{"compound": "CsGaH3", "space_group": "R-3m", "method": "r2SCAN", "net magnetic moment μ [μB per atom]": 0.00}
{"compound": "SnSb₂Te₄", "space_group": "R-3m", "method": "r²SCAN+rVV10", "net magnetic moment μ [μB per atom]": 0.00}
{"compound": "Ag₂MgGeS₄", "space_group": "I-4", "method": "r2SCAN", "net magnetic moment μ [μB per atom]": 0.00}
{"compound": "Li4InI5", "space_group": "I4/m", "method": "r²SCAN+rVV10", "net magnetic moment μ [μB per atom]": 0.00}
{"compound": "L-SbOF", "method": "rev-vdW-DF2", "net magnetic moment μ [μB per atom]": 0.00}
{"compound": "Ca₃O₂(OH)₂", "space_group": "R-3m", "method": "r²SCAN+rVV10", "net magnetic moment μ [μB per atom]": 0.00}
{"compound": "OsIr₄PtBe₄", "space_group": "P4/mmm", "method": "r2SCAN", "net magnetic moment μ [μB per atom]": 0.00}
{"compound": "Zr5Ir3H", "space_group": "P63/mcm", "method": "r2SCAN", "net magnetic moment μ [μB per atom]": 0.00}
{"compound": "TaO₂(OCN)", "space_group": "Pc", "method": "rev-vdW-DF2", "net magnetic moment μ [μB per atom]": 0.00}
{"compound": "Zn₂SbN₃", "space_group": "Imm2", "method": "r2SCAN", "net magnetic moment μ [μB per atom]": 0.00}
{"compound": "RbCd(CO3)F", "space_group": "P-6m2", "method": "r2SCAN", "net magnetic moment μ [μB per atom]": 0.00}
{"compound": "ThCl₃", "space_group": "P6₃/m", "method": "HSE06", "net magnetic moment μ [μB per atom]": 0.00}